{"formula": "gallium monophosphide", "case": "W-for-Ga substitution", "xc": "DFT (r2SCAN)", "Q_Bader(W), q = +1 [e]": 1.16, "Q_Bader(W), q = 0 [e]": 1.02, "Q_Bader(W), q = -1 [e]": 0.89}
{"formula": "indium mononitride", "case": "W-for-In substitution", "xc": "DFT (r2SCAN)", "Q_Bader(W), q = +3 [e]": 2.49}
{"formula": "3C-carborundum", "sg": "F-43m, cubic", "case": "interstitial W", "xc": "DFT (r2SCAN)", "remark": "this charge state isn't settled", "Q_Bader(W), q = +2 [e]": 0.66}